Crystal  Symmetry  Case  Method  Remark  Result
interstitial O in amorphous Ga-Zn oxide (Ga:Zn = 5:1)  -  at a site where it rests at charge 0 as a peroxide ion, with O bonded to Ga at 2.00 Å, Zn at 2.32 Å, and O bonded to Ga at 1.89 Å, Ga at 1.93 Å  HISS  a learned potential made the glass; not checked against measurements, and a related check on crystals missed; a single hole may be bound too weakly; one site in one model  (0/−1) thermodynamic transition level below the conduction band edge 2.17 eV; (−1/−2) thermodynamic transition level below the conduction band edge 2.51 eV; (0/−1) thermodynamic transition level above the valence band edge 2.09 eV; (−1/−2) thermodynamic transition level above the valence band edge 1.74 eV
O interstitial in amorphous In-Ga-O (In:Ga = 1:1)  -  at a site where it rests at charge 0 as a peroxide ion, with O bonded to Ga at 1.91 Å, In at 2.38 Å, and O bonded to In at 2.12 Å, In at 2.13 Å  HISS  a learned potential made the glass; not checked against measurements, and a related check on crystals missed; one site in one model  (0/−2) thermodynamic transition level below the conduction band edge 1.07 eV; (0/−2) thermodynamic transition level above the valence band edge 2.44 eV
an O vacancy in amorphous In-Ga-Zn oxide (In:Ga:Zn = 1:2:1)  -  mean over sites  HSE  a learned potential made the glass; not checked against measurements; the RPA puts such levels lower in energy  (+2/0) thermodynamic transition level below the conduction band edge 0.13 eV; position of the +2/0 charge-state transition below the conduction band bottom, once each charge state has taken any downhill hop -0.18 eV
Cl occupying the oxygen site in amorphous 1:3:2 In-Ga-Zn oxide  -  at an O site originally bonded to Ga at 1.82 Å, Zn at 1.99 Å, Zn at 2.00 Å, Zn at 2.02 Å  DD-PBE0  a learned potential made the glass; not checked against measurements; one site in one model; one of its charges may have a lower form; includes a lasting rearrangement of the glass  (+1/−1) thermodynamic transition level below the conduction band edge 0.17 eV
F_O in a-InGaZnO$_4$ (cooling rate 3 K/ps)  -  at an O site originally bonded to Zn at 2.02 Å, In at 2.07 Å, Zn at 2.10 Å, In at 2.12 Å  DD-PBE0  a learned potential made the glass; not checked against measurements; one site in one model; one of its charges may have a lower form; the ion has left its site, so it's more like an interstitial near a neutral vacancy; includes a lasting rearrangement of the glass  (+1/−1) thermodynamic transition level below the conduction band edge -0.41 eV
O_i in a-In-Ga-Zn-O (In:Ga:Zn = 3:1:1)  -  at a site where it rests at charge 0 as a peroxide ion, with O bonded to Zn at 1.99 Å, In at 2.18 Å, and O bonded to In at 2.15 Å, In at 2.24 Å, In at 2.64 Å  DD-PBE0  a learned potential made the glass; not checked against measurements, and a related check on crystals missed; one site in one model; includes a lasting rearrangement of the glass  (0/−2) thermodynamic transition level below the conduction band edge 0.82 eV; (0/−2) thermodynamic transition level above the valence band edge 2.15 eV
t-tellurium  -  substitutional Br atom (Br$_{Te}$)  DD-RSH-CAM  an unsure finite-size correction; spin-orbit coupling matters here, and is left out; a charge may not be stable; this method missed its lab check  (+1/0) thermodynamic transition level below the conduction band edge 0.03 eV; (0/−1) thermodynamic transition level below the conduction band edge 0.00 eV
H interstitial in amorphous In-Mg-O (In:Mg = 5:1)  -  145-atom sample no. 3  HSE  a learned potential made the glass; not checked against measurements; the RPA puts such levels lower in energy  level depth E$_C$ − ε(+1/-1) with each charge at its own most stable site (charge -1 limited to the hydride form) -1.36 eV; +1/-1 transition level depth below the conduction band edge, from the global-minimum site of each charge state -1.06 eV
chlorine substituting for oxygen in amorphous gallium zinc oxide with Ga:Zn = 1:1  -  mean over sites  HSE06 (relaxed in HSE06)  a learned potential made the glass; not checked against measurements; some of its traps are shallow in r2SCAN, and may ionise in a larger cell  (+1/−1) thermodynamic transition level below the conduction band edge -0.08 eV
O interstitial in amorphous In-Ga-O (In:Ga = 2:1)  -  at a site where it rests at charge 0 as a peroxide ion, with O bonded to Ga at 2.07 Å, In at 2.31 Å, In at 2.55 Å, and O bonded to In at 2.14 Å, In at 2.19 Å  HSE06 (relaxed in HSE06)  a learned potential made the glass; not checked against measurements, and a related check on crystals missed; one site in one model  (0/−1) thermodynamic transition level below the conduction band edge 0.37 eV; (0/−1) thermodynamic transition level above the valence band edge 2.18 eV
HfZrO$_4$ (hafnium zirconate)  No. 65  Ti atom occupying a Zr lattice site (Ti$_{Zr}$)  DD-RSH-CAM  less sure for a partly filled d or f shell; the carriers may be the host's own; a charge may not be stable; this method missed its lab check  (−1/−2) thermodynamic transition level below the conduction band edge 0.68 eV
H interstitial in amorphous Ga$_2$O$_3$  -  mean over sites  DD-PBE0  a learned potential made the glass; not checked against measurements  depth of the (+1/-1) level below the conduction band edge with only the hydride included in charge state -1 0.37 eV
single H trapped at an O vacancy in amorphous In–Hf–O with an In:Hf cation ratio of 5:1  -  mean over sites  r²SCAN  a learned potential made the glass; not checked against measurements; the RPA puts such levels lower in energy; leaves out sites that trap nothing, so probably too deep for the whole film; some of its traps are shallow in r2SCAN, and may ionise in a larger cell  (+1/−1) thermodynamic transition level below the conduction band edge -0.82 eV; position of the +1/-1 charge-state transition below the conduction band bottom, once each charge state has taken any downhill hop -0.91 eV
nitrogen substituting for oxygen in amorphous indium zinc oxide with In:Zn = 1:2  -  at an O site originally bonded to Zn at 2.00 Å, In at 2.08 Å, Zn at 2.09 Å, In at 2.09 Å  HISS  a learned potential made the glass; not checked against measurements, and a related check on crystals missed; a single hole may be bound too weakly; one site in one model; may include the glass's own relaxation; includes a lasting rearrangement of the glass  (+1/0) thermodynamic transition level below the conduction band edge 0.16 eV; (+1/0) thermodynamic transition level above the valence band edge 2.83 eV